Calculated properties

At the DD-PBE0 on HSE06 geometries level, the (Lu_Hf–W_Hf) defect complex in monoclinic HfO₂ [P2₁/c, #14] (charge -1, spin 1, about C1 symmetry, nucleus: Hf with 7 O at 2.04 to 2.24 Å, 3.41 Å from the atom with the most spin) (remark: hardly checked against measurements for such a metal; the isotropic part lacks core polarization) shows an isotropic hyperfine coupling constant of ¹⁷⁷Hf of 8.48 MHz and a dipolar ¹⁷⁷Hf hyperfine coupling constant T (A∥ = a_iso + 2T) of 0.27 MHz.